{"formula": "otherwise clean Ge(001)-2×1 at ε∥ = −1.5%", "case": "reaction BH2* → BH* + H* (decomposition of an adsorbed fragment; the group's H moves to a surface Ge atom that is three or more bonds from its site, and its B atom bonds to a surface Ge atom that is two bonds from its site) at the two atoms of one dimer (Ge-BH2 and Ge-H), periodic surface cell, 2.48 nm²", "xc": "r2SCAN+rVV10", "remark": "a state with two lone dangling bonds may have a lower, spin-polarized form; the surface rearranged as it relaxed", "formed H-Ge bond length in the final state (FS) [Å]": 1.54, "formed B-Ge bond length in the final state (FS) [Å]": 2.05}